{"compound": "InAlPSb", "space_group": "Pmm2, #25", "method": "HSE", "calculated largest gap near E_F [eV]": 0.850, "calculated E_LUMO − E_HOMO [eV]": 0.850}
{"compound": "MgCd2HgTe4", "space_group": "Amm2, #38", "system": "neutral V_Te defect (next to 2 Cd and 2 Hg), 32-atom cell", "method": "HSE", "calculated largest gap near E_F [eV]": 1.800, "calculated E_LUMO − E_HOMO [eV]": 1.800}